First-principles data

When the reaction Ru(EtCp)2 → C14H17Ru* + H* (by C-H scission, on the surface's metal atoms; Ru(EtCp)2 = bis(ethylcyclopentadienyl)ruthenium) at a full inhibitor layer of octylphosphonic acid (bound by OctPO3H2 → PC8H18O3* + ½ H2; 5.0 per nm²), less one molecule per cell, on clean TiN(100) surface (A = 1.78 nm² per cell) is calculated with r²SCAN+rVV10 (remark: not checked against measurements; a lower path may exist; from a constrained structure, not a true saddle; its electronic state is in doubt), the activation barrier (from the adsorbed state) is 3.68 eV.